Computed values

crystal; symmetry; theory; result
Ca2MgPd3Si4; No. 115; DFT (r2SCAN); calculated E_g 0.0 eV
MnAl4; Cm; DFT (r2SCAN); product of resistivity and electron mean free path along the least favourable axis 62.9 ×10⁻¹⁶ Ω m²
KTlUI6; No. 163; r²SCAN+U; "U-site μ_spin magnitude (incl. SOC) 1.94 Bohr magnetons; net spin magnetic moment including spin–orbit interaction 1.91 μB per formula unit"
Hg(NO3)I (mercury(II) iodide nitrate); No. 62; r²SCAN+rVV10; m_e* 1.10 m₀
IrCu4Zn4; No. 139; DFT (r2SCAN); "ε_1 at 633 nm -11; Im(ε) at 633 nm 23"
Nb3Se4; P63/m; DFT (r2SCAN); "4d orbital population per Nb atom (occupied states) 4.2; normalized first moment of the occupied Nb 4d projected density of states about E_F -2.63 eV; 4p orbital population per Se atom (occupied states) 4.4; normalized first moment of the occupied Se 4p projected density of states about E_F -3.90 eV"
Ni6Pt12Cu; No. 148; DFT (r2SCAN); E_f -0.1 eV atom⁻¹
HfCoAs; Pnma; DFT (r2SCAN); "EFG V_zz (Hf) -10.3 ×10²¹ V/m²; η_Q(Hf) 0.30; Hf quadrupolar coupling magnitude 837 MHz; position of the highest-frequency peak in the hafnium NQR spectrum 178 MHz; EFG V_zz (Co) 1.71 ×10²¹ V/m²; η_Q(Co) 0.17"
Sr2Ir2Ga3; No. 12; DFT (r2SCAN); calculated E_g 0.0 eV
NbNi9Cu2; No. 123; DFT (r2SCAN); "average QTAIM atomic volume of Nb 11.9 Å^3; average QTAIM atomic volume of Ni 11.2 Å^3; average QTAIM atomic volume of Cu 10.7 Å^3"
YRhIrGe2; No. 119; DFT (r2SCAN); "elastic constant C11 255 GPa; elastic constant C12 120 GPa; elastic constant C13 102 GPa; elastic constant C33 249 GPa; elastic constant C44 75.4 GPa; elastic constant C66 109 GPa"
Mg30CoCrO32; No. 123; r²SCAN+U shifted to the HSE06 gap; "calculated offset of the absorption onset above the band gap 0.82 eV; photon energy at which the direct absorption coefficient reaches 10 μm⁻¹ 2.94 eV; absorption coefficient at 589 nm from direct transitions 0.00 per μm; ideal solar cell efficiency for a 0.5 μm thick absorber with direct absorption only 3.6 %"
YPd2; Cmcm; DFT (r2SCAN); "interband imaginary permittivity ε″ at 3 eV 12; interband imaginary permittivity ε″ at 5 eV 9.8"
C18H22Cl4N10O3Re2; C2/m; r²SCAN+rVV10; "effective electron mass at 20° to the [101] direction 16 m₀; electron effective mass along b 47 m₀"
Mg2Mn3VS8; No. 12; DFT (r2SCAN); mean V spin magnetic moment including the spin polarization it induces 2 Bohr magnetons
AgRhF4; No. 14; DFT (r2SCAN); "4d orbital population per Ag atom (occupied states) 9.9; occupied Ag 4d band center relative to the valence band maximum -1.55 eV; 4d orbital population per Rh atom (occupied states) 7.1; occupied Rh 4d band center relative to the valence band maximum -2.61 eV; 2p orbital population per F atom (occupied states) 5.6; occupied F 2p band center relative to the valence band maximum -5.28 eV"
Y3AlGe3; No. 63; DFT (r2SCAN); "ε_1 at 633 nm 3.5; Im(ε) at 633 nm 19"
Rh2FeGa; No. 123; DFT (r2SCAN); "Ga quadrupolar coupling magnitude 8.90 MHz; position of the highest-frequency peak in the gallium NQR spectrum 4.45 MHz"
TlCuF2; No. 11; r²SCAN+rVV10; "effective mass of holes at 6° to the ab-plane normal 3.4 m₀; b-axis hole mass m_h,b 3.5 m₀; hole band mass in a direction inclined at 6° to [100] 41 m₀"
RbAmO2; No. 194; DFT (r2SCAN); "CIELAB lightness 46; CIELAB a* -2; yellowness (b*) 2; C* value in CIELAB color space 3"
MgFeRh14; P4/mmm; DFT (r2SCAN); "Fe 3d contribution to N(E_F) in states per eV per Fe atom 0.49; Rh 4d contribution to N(E_F) in states per eV per Rh atom 1.09"
Ag2NiGaF7; No. 74; r²SCAN+U; "average Bader charge of Ag 0.81 e; average Bader charge of Ni 1.52 e; average Bader charge of Ga 2.21 e; average Bader charge of F -0.76 e"
GaPH4Cl4; No. 88; r²SCAN+rVV10; splitting of the top two valence bands 0.00 eV
Ra2GeF8; No. 12; DFT (r2SCAN); "4s orbital population per Ge atom (occupied states) 0.5; occupied Ge 4s band center relative to the valence band maximum -6.88 eV; 4p orbital population per Ge atom (occupied states) 0.7; occupied Ge 4p band center relative to the valence band maximum -4.08 eV; 2p orbital population per F atom (occupied states) 5.7; occupied F 2p band center relative to the valence band maximum -1.63 eV"